| formula | space group | case | theory | remark | result |
|---|---|---|---|---|---|
| Cu substituting for one Si atom in the top layer of Si/Ti-terminated TiSi(210) | - | unit-cell axes b < c < a | rev-vdW-DF2 | - | height of the copper atom over the uppermost atoms of the pristine surface -0.06 Å; Cu off-centering distance 0.06 Å; distance from the copper atom to its nearest silicon neighbor 2.35 Å; distance from the copper atom to its nearest titanium neighbor 2.58 Å; net charge on copper (Bader partitioning) -0.90 e; maximum displacement of the host atoms 0.06 Å |
| zinc-blende GaP | - | phosphorus-site chlorine, net magnetization 0 μB (q = +2), 1 μB (q = +1) | DD-r²SCAN + one-dimensional multiphonon theory with HSE06 coupling | one charge is never the lowest (negative U); from an extrapolated curve; other routes probably dominate; such values missed their lab check badly, and real capture can be far faster | σn (direct multiphonon, 300 K, q = +2) 1.4e-24 cm² |
| pristine W(110) | - | Ni atom (in C3NiO3; bonded to 3 C, and to 3 W of the surface) of the adsorbed product of the step Ni(CO)4 → Ni(CO)3* + CO*, coverage 0.88 × 10¹⁴ cm⁻² | PBEsol ΔSCF on r²SCAN+rVV10 geometries | not checked against measurements; the product may have lower forms; less sure for a transition metal in a compound | XPS chemical shift of Ni 2p3/2 vs. Ni bonded to 4 C in Ni(CO)4(g) (adsorbate-free surface work function added) -3.38 eV |
| beta-Si3N4 | P6_3/m | silicon-site carbon, net magnetization 1 μB (q = -3), 0 μB (q = -4) | r2SCAN | one charge is never the lowest (negative U); it has rearranged away from the named sites; the same atoms are lower as another defect; an unsure charge correction; such energies were too low in their lab check | vertical photoionisation energy for electron release from charge state -4 2.32 eV; vertical photoluminescence energy for hole capture at charge -4 2.67 eV |
| CH3 adsorbed on Ru(0001) precovered with 2.0 CH2CHCHCH2 per nm² | - | 1.02 nm² cell | RPBE//rev-vdW-DF2 | the same calculation in rev-vdW-DF2 missed its lab check on clean surfaces | binding energy to the surface (negative if bound) -1.47 eV; ΔE_ads relative to the clean surface (positive = weaker adsorption) 0.31 eV |
| phosphosilicate glass with one P to eight Si (modelled as Si32P4O74) | - | reaction P=O + H2 → P(H)-OH of one molecule with one P=O bond, at one 1.45 Å bond picked for a low transition state, with the attacked P bonded to 4 O, and the double bond's O to 1 P | rev-vdW-DF2 on r²SCAN+rVV10 geometries | the same calculation in r2SCAN+rVV10 missed its lab check on reaction energies; the glass is a bond-switching model | ΔE_rxn (vs. free molecule + empty glass, negative = favourable) 0.52 eV |
| α-cristobalite SiO2(101) slab bearing 4.9 single silanols (≡Si-OH) per square nanometer of surface | - | band of the Hf-O stretch of O bonded to Hf (one mode per cell) at the reacting site after the step O-HfCl3* + O → O-HfOCl2* + Cl (earlier: HfCl4 binds at O-H and loses Cl as HCl), cell area 1.6 nm² | rev-vdW-DF2 | such values missed their lab check in r2SCAN+rVV10; the product may have lower forms | harm. freq. 603 cm^-1 |
| Cl-covered AlN(10-10) at a coverage of 8.6 Cl atoms/nm², starting from the clean surface | - | 0.93 nm² surface cell | r²SCAN+rVV10 | a rebuilt layer, which a real surface needn't reach | change in vacuum level on surface modification, aligned to the potential in the slab interior 1.76 eV |